Computed values

When substitutional Si_(1−x)Be_x (Fd-3m, x = 3.12%, [Be] = 1.5×10²¹ cm⁻³) (periodic array of neutral dopants, at the undoped r2SCAN lattice, no spin-orbit coupling) is calculated with HSE06 on r²SCAN geometries (remark: not checked against measurements), the free-hole count per dopant is 2 and the computed bandgap of the undoped material is 1.142 eV. We ran LAK on r²SCAN geometries on the P-4m2 phase of GaAlAs2 with beryllium substituted for 6.25% of its gallium atoms (6.8×10²⁰ dopants per cm³) (ordered alloy, periodic array of neutral dopants, at the undoped r2SCAN lattice, no spin-orbit coupling) (remark: not checked against measurements) and found that its free-hole count per dopant is 1. We ran LAK on r²SCAN geometries on AlP (F-43m) with Zn on 6.25% of the Al sites (1.5×10²¹ cm⁻³) (periodic array of neutral dopants, at the undoped r2SCAN lattice, no spin-orbit coupling) (remark: not checked against measurements) and found that its free-hole count per dopant is 1. We ran LAK on r²SCAN geometries on Ge-substituted AlAs (F-43m, As-site dopant fraction 6.25%, dopant concentration 1.4×10²¹ cm⁻³) (periodic array of neutral dopants, at the undoped r2SCAN lattice, no spin-orbit coupling) (remark: not checked against measurements) and found that its free-hole count per dopant is 1. When GaSb (F-43m) with Be on 6.25% of the Ga sites (1.1×10²¹ cm⁻³) (periodic array of neutral dopants, at the undoped r2SCAN+rVV10 lattice, no spin-orbit coupling) is calculated with LAK on r²SCAN geometries (remark: not checked against measurements), the free-hole count per dopant is 1. When the F-43m GaP host with beryllium incorporated at 3.12% of the gallium lattice positions (7.7×10²⁰ cm⁻³) (periodic array of neutral dopants, at the undoped r2SCAN lattice, no spin-orbit coupling) is calculated with TASK on r²SCAN geometries (remark: not checked against measurements), the free-hole count per dopant is 1. We ran LAK on r²SCAN geometries on the P-4m2 phase of InAlP2 with magnesium substituted for 6.25% of its indium atoms (6.8×10²⁰ dopants per cm³) (ordered alloy, periodic array of neutral dopants, at the undoped r2SCAN lattice, no spin-orbit coupling) (remark: not checked against measurements) and found that its free-hole count per dopant is 1. We ran LAK on r²SCAN geometries on InSb (F-43m) with Cd on 1.56% of the In sites (2.3×10²⁰ cm⁻³) (periodic array of neutral dopants, at the undoped r2SCAN+rVV10 lattice, no spin-orbit coupling) (remark: not checked against measurements) and found that its free-hole count per dopant is 1.